r2SCAN gives neutral V_H in K3MgH5 (space group P4/mmm, tetragonal) a neutral vacancy formation energy E_f for the highest-electronegativity element of 1.10 eV and a vacancy-induced change in total magnetic moment of 1 μB. r2SCAN predicts that a neutral O vacancy in CdUO4 (space group Cmmm) has a neutral vacancy formation energy E_f for the highest-electronegativity element of 3.74 eV and a vacancy-induced change in total magnetic moment of 2 μB. r2SCAN gives a neutral H vacancy in Rb3CaH5 (space group P4/mmm) a neutral vacancy formation energy E_f for the highest-electronegativity element of 0.86 eV and a vacancy-induced change in total magnetic moment of 1 μB.